1. solid Na(C10H20O5)(hfac) (C10H20O5 has SMILES C1COCCOCCOCCOCCO1), molecular crystal, sp. gr. P-1, Z_prim = 2, one ordered configuration of the disordered crystal: rev-vdW-DF2 (remark: this method missed its lab check on differences between like compounds; melting and decomposition are ignored; this method overstates metal-organics' vapor pressures, on average over tenfold; this functional's sublimation energies depend on the pseudopotentials) log10 of the vapor pressure in Pa (25 °C) -6.4, log10 of the vapor pressure in Pa (125 °C) 0.0, log10 of the vapor pressure in Pa (175 °C) 2.1, log10 of the vapor pressure in Pa (225 °C) 3.7, sublimation temperature at a vapor pressure of 1 Torr 449 K
2. solid Cu(C5H2F7N2)2 (C5H2F7N2 has SMILES N=C(C(F)=C([NH-])C(F)(F)F)C(F)(F)F), crystalline molecular solid, P42/n symmetry, primitive-cell Z = 4: rev-vdW-DF2 (remark: this method missed its lab check on differences between like compounds; melting and decomposition are ignored; this method overstates metal-organics' vapor pressures, on average over tenfold; this functional's sublimation energies depend on the pseudopotentials) log10 of the vapor pressure in Pa (25 °C) -2.3, log10 of the vapor pressure in Pa (75 °C) 0.4, log10 of the vapor pressure in Pa (125 °C) 2.4, log10 of the vapor pressure in Pa (175 °C) 3.9, sublimation temperature at a vapor pressure of 1 Torr 391 K
3. solid Cu2(C10H19N2)2 (C10H19N2 has SMILES CC(C)(C)N=C1CCC(C)(C)[N-]1), crystalline molecular solid, P21/c symmetry, primitive-cell Z = 2: rev-vdW-DF2 (remark: this method missed its lab check on differences between like compounds; melting and decomposition are ignored; this method overstates metal-organics' vapor pressures, on average over tenfold; this functional's sublimation energies depend on the pseudopotentials) log10 of the vapor pressure in Pa (200 °C) 0.6
4. solid Co(tBu-amd)2, molecular crystal, space group Aea2, 2 formula units per primitive cell: r²SCAN+rVV10//rev-vdW-DF2 (remark: the same calculation in rev-vdW-DF2 missed its lab check on differences between like compounds; melting and decomposition are ignored; a very soft mode may overstate the entropy and pressure) log10 of the vapor pressure in Pa (50 °C) -1.2, log10 of the vapor pressure in Pa (100 °C) 1.6, log10 of the vapor pressure in Pa (150 °C) 3.7